{"formula": "bare Cu(111) versus hydroxylated monoclinic ZrO2(-111), with 4.5 bridging OH per nm²", "case": "initial uptake of HfCl4 after the inhibitor acetylacetone (enol) (100 Pa; a layer with a one-molecule gap in each cell wherever it stays), precursor at 10 Pa", "xc": "transition-state theory on optB88-vdW//r2SCAN+rVV10 (no better than guessing on published processes)", "remark": "r2SCAN+rVV10 missed its lab check on sticking probabilities; first steps on ideal surfaces, not a film's selectivity; the limits are for a further step that takes 1 s or no time; this approach missed its lab check on selectivity; uptake on Cu(111) may be too high; uptake on ZrO2 may be too high", "minimum log10 ratio of the uptake rate on Cu(111) to that on ZrO2 at 150 °C": -8.1, "minimum log10 ratio of the uptake rate on Cu(111) to that on ZrO2 at 250 °C": -9.6, "minimum log10 ratio of the uptake rate on Cu(111) to that on ZrO2 at 350 °C": -10.6, "upper limit of log10(R_Cu(111)/R_ZrO2) for uptake at 150 °C": 0.0, "upper limit of log10(R_Cu(111)/R_ZrO2) for uptake at 250 °C": 0.0, "upper limit of log10(R_Cu(111)/R_ZrO2) for uptake at 350 °C": 0.0}